DFT results

[HSE06] model 2 of the SiO2/Si(001) interface, Si atom (bonded to 1 H at 1.49 Å, 1 O at 1.63 Å and 2 Si at 2.29 to 2.32 Å; bonded to the added H; 2.3 Å into the Si from the interface) at an O vacancy with added H (charge 0; spin moment 1 μB; 1.1 Å into the Si from the interface) in a stack (remark: one small model of the interface; the passivant doesn't stay bonded at the defect): IAO-derived net atomic charge q(Si) in the ground state = 0.61 e
[HSE06] SiO2 on the polar faces of 4H-SiC (model 2), Si atom (bonded to 3 O at 1.60 to 1.63 Å and 1 C at 1.86 Å; 1.2 Å into the amorphous SiO2 from the interface at the C face (000-1) of 4H-SiC) in a stack (remark: one small model of the interface): IAO-derived net atomic charge q(Si) in the ground state = 1.66 e
[HSE06] HfSiO4/Si(001), Si atom (bonded to 4 O at 1.60 to 1.64 Å; 5.9 Å into the amorphous HfSiO4 from the interface) in a stack (remark: one small model of the interface): IAO-derived net atomic charge q(Si) in the ground state = 1.79 e